Computed values

LiZnVO4 (P4122) was studied in r²SCAN, where its calculated E_g sampled on the k-grid (possibly larger than the full-zone gap, set to 0 when less than 0.1 eV) equals 2.06 eV. Within LDA, MnIr (P4/mmm) (+3% uniaxial strain along [110], other dimensions held) (remark: doubtful) is found to have a magnetization M of 0.4 μB/atom.